Simulation summary

- vacuum-separated ZrO2 (101) slab containing 8 cation planes and constructed from the non-centrosymmetric orthorhombic structure (space group Pca2_1), polar axis along c, 5 H2O adsorbed on each surface per 37 Å² cell: one-shot HSE06 on r²SCAN+rVV10 orbitals and geometries (remark: the same calculation in r2SCAN+rVV10 missed its lab check; includes the effect of the field from its faces' net charge; it may have no barrier to the lower form; only metastable) energy of adsorption on the initially bare film, per H2O (negative when energetically favoured) -0.980 eV
- a free-standing (001) film of 6 cation layers cut from polar orthorhombic (Pca21) Hf0.5Zr0.5O2, polar axis c, Hf and Zr in alternate planes, at -3% biaxial strain, with 1 × (OH⁻ added on the positive face and H⁺ added on the negative face) per 25 Å² cell: HSE06 on r²SCAN+rVV10 geometries (remark: not checked against measurements; rough, as the bare film leaves this phase) E_ads per charge pair put on the faces of the bare film by taking up H2O (negative if favourable) -0.265 eV
- t-HfO2 (110) slab in vacuum (P42/nmc, 6 cation layers), planes indexed using lattice constants 3.6, 3.6, 5.2 Å, after adsorption of 2 HCl on each face of the 26 Å² cell: LDA on r²SCAN+rVV10 geometries (remark: not checked against measurements; it may have no barrier to the lower form; the bare film was held to its symmetry; only metastable) energy of adsorption on the initially bare film, per HCl (negative when energetically favoured) -2.034 eV
- free-standing wurtzite (P6_3mc) ZnO(0001) slab with 3 cation layers, cell: 2×2, cell area: 36 Å², adsorbates per cell: 2 × (F⁻ on positive face + H⁺ on negative face): r²SCAN+rVV10 (remark: not checked against measurements; rough, as the bare film leaves this phase) E_ads per charge pair put on the faces of the bare film by taking up HF (negative if favourable) -1.666 eV
- a free-standing (0001) film of 4 cation layers cut from wurtzite (P63mc) GaN, 2×2 cell, with 3 × (OH⁻ added on the positive face and H⁺ added on the negative face) per 35 Å² cell: PBEsol on r²SCAN+rVV10 geometries (remark: not checked against measurements; rough, as the bare film leaves this phase) E_ads per charge pair put on the faces of the bare film by taking up H2O (negative if favourable) -2.997 eV